DFT results

According to rev-vdW-DF2, the Br_Al defect in the topmost plane of the Al-terminated (100) surface of RuAl (remark: metastable, as the impurity lies over 1 eV lower away from the site) has a Br height above the topmost atoms of the clean surface of 0.37 Å, an off-site relaxation distance of bromine of 0.37 Å, a r(Br–nearest Ru) of 2.54 Å, a Bader net atomic charge Q(Br) of -0.32 e and a maximum displacement of the host atoms of 0.14 Å.

According to rev-vdW-DF2, Br in place of one Co atom 4.1 Å below the Al/Co-terminated CoAl(110) surface has a Br height above the topmost atoms of the clean surface of -3.78 Å, an off-site relaxation distance of bromine of 0.38 Å, a r(Br–nearest Al) of 2.51 Å, a r(Br–nearest Co) of 2.62 Å, a Bader net atomic charge Q(Br) of -1.10 e and a maximum displacement of the host atoms of 0.42 Å.

According to rev-vdW-DF2, Rh(110) with one Rh atom 5.2 Å below the surface replaced by Br has a Br height above the topmost atoms of the clean surface of -4.95 Å, an off-site relaxation distance of bromine of 0.28 Å, a r(Br–nearest Rh) of 2.49 Å, a Bader net atomic charge Q(Br) of -0.07 e and a maximum displacement of the host atoms of 0.13 Å.

At the rev-vdW-DF2 level, Mo(110) with one Mo atom 2.1 Å below the surface replaced by Br shows a Br height above the topmost atoms of the clean surface of -1.99 Å, an off-site relaxation distance of bromine of 0.14 Å, a r(Br–nearest Mo) of 2.57 Å, a Bader net atomic charge Q(Br) of -0.61 e and a maximum displacement of the host atoms of 0.12 Å.

At the rev-vdW-DF2 level, Br in place of one Ru atom in the top plane of the Ru(0001) surface (Br relaxes off the site) shows a Br height above the topmost atoms of the clean surface of 1.75 Å, an off-site relaxation distance of bromine of 2.14 Å, a r(Br–nearest Ru) of 2.51 Å, a Bader net atomic charge Q(Br) of -0.33 e and a maximum displacement of the host atoms of 0.09 Å.

According to rev-vdW-DF2, a substitutional bromine impurity on a host site 2.2 Å below the stepped (211) face of iridium has a Br height above the topmost atoms of the clean surface of -1.74 Å, an off-site relaxation distance of bromine of 0.57 Å, a r(Br–nearest Ir) of 2.44 Å, a Bader net atomic charge Q(Br) of 0.07 e and a maximum displacement of the host atoms of 0.20 Å.

At the rev-vdW-DF2 level, Br substituting for one W atom at a depth of 3.1 Å in Si-terminated tetragonal WSi2(112) (off-site relaxation of Br) (remark: metastable, as a structure with a displaced host atom lies over 1 eV lower) shows a Br height above the topmost atoms of the clean surface of -2.39 Å, an off-site relaxation distance of bromine of 0.87 Å, a r(Br–nearest Si) of 2.42 Å, a r(Br–nearest W) of 2.66 Å, a Bader net atomic charge Q(Br) of -0.65 e and a maximum displacement of the host atoms of 0.84 Å.

At the rev-vdW-DF2 level, one bromine atom replacing silicon 4.2 Å into CsCl-type RuSi from the (110) facet terminated by ruthenium and silicon shows a Br height above the topmost atoms of the clean surface of -4.16 Å, an off-site relaxation distance of bromine of 0.06 Å, a r(Br–nearest Ru) of 2.52 Å, a r(Br–nearest Si) of 2.98 Å, a Bader net atomic charge Q(Br) of -0.15 e and a maximum displacement of the host atoms of 0.10 Å.

At the rev-vdW-DF2 level, Br in place of one Si atom 0.6 Å below the Si-terminated hexagonal MoSi2(10-11) surface (Br relaxes off the site) shows a Br height above the topmost atoms of the clean surface of 0.42 Å, an off-site relaxation distance of bromine of 1.52 Å, a r(Br–nearest Mo) of 2.60 Å, a Bader net atomic charge Q(Br) of -0.47 e and a maximum displacement of the host atoms of 1.06 Å.

At the rev-vdW-DF2 level, Br in place of one Mo atom 1.5 Å below the Si-terminated Mo3Si(110) surface (Br relaxes off the site) (remark: metastable, as the impurity lies lower away from the site) shows a Br height above the topmost atoms of the clean surface of 0.20 Å, an off-site relaxation distance of bromine of 1.73 Å, a r(Br–nearest Si) of 2.55 Å, a r(Br–nearest Mo) of 2.85 Å, a Bader net atomic charge Q(Br) of -0.53 e and a maximum displacement of the host atoms of 0.37 Å.

At the rev-vdW-DF2 level, one bromine atom incorporated on the iridium sublattice of IrAl at 4.4 Å below the Al/Ir-terminated (110) face shows a Br height above the topmost atoms of the clean surface of -4.16 Å, an off-site relaxation distance of bromine of 0.27 Å, a r(Br–nearest Al) of 2.67 Å, a r(Br–nearest Ir) of 2.85 Å, a Bader net atomic charge Q(Br) of -0.77 e and a maximum displacement of the host atoms of 0.24 Å.

According to rev-vdW-DF2, a single Br-for-Si substitution 3.1 Å beneath the terminating Ni layer of δ-Ni2Si(100) (b < a < c setting) has a Br height above the topmost atoms of the clean surface of -2.92 Å, an off-site relaxation distance of bromine of 0.17 Å, a r(Br–nearest Ni) of 2.36 Å, a Bader net atomic charge Q(Br) of -0.32 e and a maximum displacement of the host atoms of 0.29 Å.